DFT results

## Bi₂Se₃O₁₀(11-1) grown on GaSb(110)
r2SCAN+rVV10 with HSE06 band edges results
ΔE_v (film relative to the substrate): -3.46 eV
ΔE_c (film relative to the substrate): 0.619 eV